Calculated properties

formula & case & method & remark & E$_B$(W 4f7/2) (E$_F$ = 0, calibrated to one experimental line) [eV] & W 4f7/2 BE shift from the substrate signal [eV] \\
\hline
clean (110) surface of tungsten & surface W atom (bonded to H and 10 W; level with the adsorbate-free surface's top heavy atom) beside reacted B2H6 (split into BH3 (on W), BH2 (on W) and H (on W)), adsorbate coverage of 0.88 per nm² & RPBE ΔSCF on r2SCAN+rVV10 geometries & its lab check passed, but had no case like this; other products may be lower & 31.19 & -0.20 \\